With DFT (PBEsol), we obtain for As2 B2 In1 N1 (P3m1) a formation energy of 0.12 eV/atom.
With HSE06 hybrid DFT, we obtain for Ni6 Pt1 W1 (P4/mmm) a formation energy of 0.07 eV/atom.